At the DFT-r2SCAN level, Y3MgAl in P42nm shows an E_form of -0.18 eV atom⁻¹.
According to DFT-r2SCAN, Mn2DyO6 in P-31m, No. 162 has an E_form of -2.42 eV atom⁻¹.
According to DFT-r2SCAN, Co3MnGe2 in P-3m1, No. 164 has an E_form of -0.19 eV atom⁻¹.
At the r2SCAN+rVV10 level, SnMgCu2S4 in I-42m, No. 121 shows an E_form of -0.73 eV atom⁻¹.
According to r2SCAN+U, Cu2HgO4 in I41/a has an E_form of -0.54 eV atom⁻¹.
At the r2SCAN+rVV10 level, AlMg2AgSe4 in I-42m, No. 121 shows an E_form of -1.08 eV atom⁻¹.
According to DFT-r2SCAN, Al3Fe5 in Im-3m, No. 229 has an E_form of -0.13 eV atom⁻¹.
According to DFT-r2SCAN, RuSrSi2 in P21/m, No. 11 has an E_form of -0.62 eV atom⁻¹.
At the DFT-r2SCAN level, Pd3Ti2 in Cmcm, No. 63 shows an E_form of -0.62 eV atom⁻¹.
According to r2SCAN+rVV10, FeB2 in Pnma, No. 62 has an E_form of -0.16 eV atom⁻¹.
At the r2SCAN+rVV10 level, CdMg2TeSe2 in Cmc21, No. 36 shows an E_form of -1.10 eV atom⁻¹.
At the r2SCAN+rVV10 level, tetragonal Nb4N3 shows an E_form of -1.20 eV atom⁻¹.